DFT results

At the HSE06 level, Be3MgS4 [No. 121] shows a calculated electronic band gap of 4.1 eV.

At the HSE06 level, Li6O2Te [No. 162] shows a calculated electronic band gap of 3.6 eV.

At the r2SCAN level, tetragonal Tb2Ge2O7 (remark: 4f levels left out) shows a calculated electronic band gap of 4.6 eV.

At the HSE06 level, YCa2KTe4 [No. 65] shows a calculated electronic band gap of 2.1 eV.

According to HSE06, Al3CaBO7 [No. 2] has a calculated electronic band gap of 6.5 eV.

At the r2SCAN level, NaRbO [No. 129] shows a calculated electronic band gap of 2.9 eV.

According to DD-r²SCANH with spin-orbit coupling, RaAgAuGeS4 [C2] has a calculated electronic band gap of 2.2 eV.

According to HSE06, Zr4YO9 [No. 1] has a calculated electronic band gap of 0.9 eV.

At the HSE06 level, AlMnBaNaS4 [No. 82] shows a calculated electronic band gap of 3.4 eV.

According to HSE06, AlCsSi4Te10 [No. 82] has a calculated electronic band gap of 2.4 eV.

According to HSE06, ScRbTeS [No. 166] has a calculated electronic band gap of 0.8 eV.

At the r2SCAN level, Ga16As15N [No. 217] shows a calculated electronic band gap of 0.5 eV.

At the HSE06 level, BeAg2SiTe4 [No. 82] shows a calculated electronic band gap of 1.7 eV.

At the G0W0 with spin-orbit coupling level, AsS3 [No. 155] shows a calculated electronic band gap of 3.7 eV.

At the DD-r²SCANH with spin-orbit coupling level, IrAsTe [No. 198] shows a calculated electronic band gap of 1.3 eV.

According to HSE06, In4SbAs3 [P21/m] has a calculated electronic band gap of 0.6 eV.

According to r²SCAN+rVV10, KLa2Ti6Bi10 [Fmmm] has a calculated electronic band gap of 0.0 eV.

At the GW (G0W0@r²SCAN) level, BiCa2Cs2Sb [No. 99] (start: r²SCAN) shows a calculated electronic band gap of 2.4 eV.

According to HSE06, CdIn3GeN5 [C2221] has a calculated electronic band gap of 0.9 eV.

According to r2SCAN, Ir4YNa2Si4 [No. 139] has a calculated electronic band gap of 0.0 eV.

According to HSE06, PdSr2Se [No. 166] has a calculated electronic band gap of 0.8 eV.

According to r²SCANh, Ag2YLu4Na3O10 [No. 166] has a calculated electronic band gap of 3.9 eV.

According to HSE06, vaterite-type YBO3 [No. 15] has a calculated electronic band gap of 7.2 eV.

According to HSE06+D3, Ga2MgCs4As4 [No. 23] has a calculated electronic band gap of 1.3 eV.

At the r²SCANh level, Bi2NiO6 [P42/mnm] shows a calculated electronic band gap of 0.5 eV.

In the lab, TiBaO3 (P4mm) shows a band gap of 3.1 eV (undoped, approximate). At the r2SCAN level, TiBaO3 [No. 194] shows a calculated electronic band gap of 2.2 eV.

At the HSE06 level, PdZrO4 [Cmmm] shows a calculated electronic band gap of 1.8 eV.

According to HSE06, V7S8 [P-1] has a calculated electronic band gap of 1.4 eV.

According to an optimally tuned hybrid with spin-orbit coupling, HgSc2S4 [Fd-3m] has a calculated electronic band gap of 1.4 eV.

At the HSE06 level, Al7As3S6 [No. 22] shows a calculated electronic band gap of 2.6 eV.

In experiments on MgSiN2 (Pna21), the band gap is 5.6 eV (X-ray emission and absorption). According to HSE06, orthorhombic MgSiN2 has a calculated electronic band gap of 5.6 eV.

According to HSE06, Sn4AlCu3Ir2Hf5 [No. 1] has a calculated electronic band gap of 0.4 eV.